{"compound": "Li3Mg(CO3)(PO4)", "space_group": "P-1", "method": "HSE06", "computed band gap [eV]": 7.35}
{"compound": "K3TlSc2S6", "space_group": "C2/m", "method": "HSE06", "computed band gap [eV]": 2.06}
{"compound": "RbPaS3", "space_group": "Pm-3m", "method": "HSEsol", "computed band gap [eV]": 2.14}
{"compound": "Sc2Be5C4", "space_group": "P63/mmc", "method": "HSE06", "computed band gap [eV]": 0.42}